First-principles data

Task: estimate the HSE06 result for BaSrCaFeO6 [F-43m].
Answer: calculated band-gap energy 0.00 eV

Q: What does r2SCAN give for the La-Y-Cu compound La2YCu [P4mm]?
A: The calculated band-gap energy is 0.00 eV.

Q: What does HSE06 give for Ca2MnSnCl8 [P2/m]?
A: The calculated band-gap energy is 4.15 eV.

Q: What does HSE06 give for wadeite-type Rb2HfSi3O9?
A: The calculated band-gap energy is 6.65 eV.

Task: estimate the HSE06 result for Cs6BaF8 [Fm-3m].
Answer: calculated band-gap energy 7.05 eV

Task: estimate the r2SCAN result for Pd4Au3In4 [Immm].
Answer: calculated band-gap energy 0.00 eV

Q: What does r2SCAN+rVV10 give for the Ba-In-Bi compound Ba4In6Bi7 [Im-3m]?
A: The calculated band-gap energy is 0.00 eV.

Q: What does r2SCAN give for the La-Pb compound La5Pb4 [Pnma]?
A: The calculated band-gap energy is 0.00 eV.

Task: estimate the r2SCAN result for the Ca-Zn-Sn compound Ca3Zn4Sn4 [Immm].
Answer: calculated band-gap energy 0.00 eV

Task: estimate the HSE06 result for iron gallium vanadium selenide (FeGaV3Se8) [R3m].
Answer: calculated band-gap energy 0.00 eV

Q: What does HSE06 give for BCT-zinc monoxide?
A: The calculated band-gap energy is 2.53 eV.
When ZnO (wurtzite, P63mc) is measured, the band gap is 3.44 eV (low temperature).

Task: estimate the HSE06 result for NaIO2F2 [Cmcm].
Answer: calculated band-gap energy 6.01 eV

Q: What does HSE06 give for sodium neodymium sulfide (NaNdS2) [R-3m] (remark: 4f levels left out)?
A: The calculated band-gap energy is 3.07 eV.

Task: estimate the HSE06 result for the Co-Ni-Zn compound Co2Ni8Zn [C2/m].
Answer: calculated band-gap energy 0.00 eV

Task: estimate the HSE06 result for Rb3Ac2USe6 [C2/m].
Answer: calculated band-gap energy 1.44 eV

Task: estimate the HSE06 result for cesium potassium thallium bromide (Cs2KTl2Br7) [I4/mmm].
Answer: calculated band-gap energy 0.00 eV

Task: estimate the HSE06 result for FrGeAt3 [R3m].
Answer: calculated band-gap energy 0.88 eV

Task: estimate the r2SCAN+U result for rubidium uranium plutonium oxide (RbUPuO6) [C2/m].
Answer: calculated band-gap energy 1.40 eV

Q: What does r2SCAN+rVV10 give for the In-Sn-Bi compound In2Sn2Bi [P-3m1]?
A: The calculated band-gap energy is 0.00 eV.

Q: What does r2SCAN+rVV10 give for YBiO2I2 [P4mm]?
A: The calculated band-gap energy is 2.22 eV.

Q: What does HSE06 give for K2PuBr2Cl4 [C2/m]?
A: The calculated band-gap energy is 2.58 eV.

Task: estimate the HSE06 result for C6H8O4 [P-1].
Answer: calculated band-gap energy 4.64 eV

Q: What does r2SCAN+rVV10 give for GeAsP [P1]?
A: The calculated band-gap energy is 1.01 eV.

Task: estimate the HSE06 result for zinc titanium oxide (Zn2Ti3O8) [C2/m].
Answer: calculated band-gap energy 3.93 eV

Q: What does HSE06 give for Sr(BF4)(PF6) [P-62m]?
A: The calculated band-gap energy is 10.11 eV.

Task: estimate the HSE06 result for NaH4I [Immm].
Answer: calculated band-gap energy 5.58 eV

Task: estimate the HSE06 result for Mg4N2S [Cmcm].
Answer: calculated band-gap energy 2.46 eV

Q: What does HSE06 give for C2H2Cl2N2PbS2 [P212121]?
A: The calculated band-gap energy is 3.70 eV.

Q: What does HSE06 give for spinel magnesium indate [Fd-3m]?
A: The calculated band-gap energy is 3.54 eV.

Q: What does HSE06 give for Ba5PuN4H2 [Amm2]?
A: The calculated band-gap energy is 2.07 eV.

Task: estimate the r2SCAN+rVV10 result for InGe6Se8 [R-3].
Answer: calculated band-gap energy 0.00 eV

Task: estimate the HSE06 result for Ba2ZnAsN [P21/m].
Answer: calculated band-gap energy 1.32 eV